Simulation summary

## (0001)-oriented corundum-type Ga2O3 surface, 4.5 Å thick film
PBEsol+D3(BJ) results
valence band maximum below the vacuum level: 6.34 eV

## GaAlO3, (0001) film, ~9 Å thick
DFT-PBE results
valence band maximum below the vacuum level: 6.54 eV

## ilmenite NaSbO3 (space group R-3), (11-20) surface, 10.7 Å film
DFT (LDA) results
valence band maximum below the vacuum level: 7.29 eV

## (010)-oriented InGa2As3 surface (space group #44), 6.2 Å thick film
DFT-PBE results
valence band maximum below the vacuum level: 5.00 eV

## (100)-oriented Sr2HfZrO6 surface (space group #87), 11.6 Å thick film
DFT-PBE results
valence band maximum below the vacuum level: 5.93 eV

## KAgSb2S4 (space group C2), (100) surface, 6.8 Å film
DFT-PBEsol results
valence band maximum below the vacuum level: 4.81 eV

## (001)-oriented scheelite-type ZrGeO4 surface, 5.3 Å thick film
HSE06@PBE results
valence band maximum below the vacuum level: 8.67 eV

## (11-20)-oriented ZnHg2S2Se surface (space group #156), 8.3 Å thick film
DFT-PBE results
valence band maximum below the vacuum level: 5.72 eV